Simulation summary

When triclinic Ba₂AgC (No. 2) is calculated with r²SCAN (remark: the magnetic order is undecided), the largest atom-resolved magnetic moment is 0.03 μ_B, the saturation magnetic polarisation Js is 0.01 T and the magnitude of the spin polarization at the Fermi level is 4 %.
When FeAlGe2 (R-3m) is calculated with r²SCAN (remark: the magnetic order is undecided), the largest atom-resolved magnetic moment is 2.50 μ_B, the saturation magnetic polarisation Js is 0.36 T, the magnitude of the spin polarization at the Fermi level is 38 % and the energetic preference for ferromagnetism over the lowest-lying alternative ordering is 0.0 meV per magnetic atom.
We ran r²SCAN+U on orthorhombic MnScTiO₅ (No. 61) and found that its largest atom-resolved magnetic moment is 3.31 μ_B, its saturation magnetic polarisation Js is 0.48 T and its energetic preference for ferromagnetism over the lowest-lying alternative ordering is 1 meV per magnetic atom.
We ran r²SCAN+U on triclinic CuSiO₃ (copper(II) metasilicate) (No. 2) (remark: the magnetic order is undecided) and found that its largest atom-resolved magnetic moment is 0.75 μ_B, its saturation magnetic polarisation Js is 0.00 T and its energetic preference for ferromagnetism over the lowest-lying alternative ordering is -1 meV per magnetic atom.
When orthorhombic RhRu₂O₆ (No. 65) is calculated with r²SCAN, the largest atom-resolved magnetic moment is 0.73 μ_B, the saturation magnetic polarisation Js is 0.03 T, the magnitude of the spin polarization at the Fermi level is 7 % and the energetic preference for ferromagnetism over the lowest-lying alternative ordering is -21 meV per magnetic atom.
When tetragonal WTc₂O₇ (No. 119) is calculated with SCAN, the largest atom-resolved magnetic moment is 0.81 μ_B, the saturation magnetic polarisation Js is 0.00 T, the magnitude of the spin polarization at the Fermi level is 0.00 % and the energetic preference for ferromagnetism over the lowest-lying alternative ordering is -80 meV per magnetic atom.
When orthorhombic Y₂Cr₃Sn₅ (No. 74) is calculated with r²SCAN, the largest atom-resolved magnetic moment is 3.02 μ_B, the saturation magnetic polarisation Js is 0.00 T and the magnitude of the spin polarization at the Fermi level is 0.00 %.
When orthorhombic GaMoTe₂ (No. 65) is calculated with r²SCAN+rVV10, the largest atom-resolved magnetic moment is 1.03 μ_B, the saturation magnetic polarisation Js is 0.00 T, the magnitude of the spin polarization at the Fermi level is 0.00 % and the energetic preference for ferromagnetism over the lowest-lying alternative ordering is -99 meV per magnetic atom.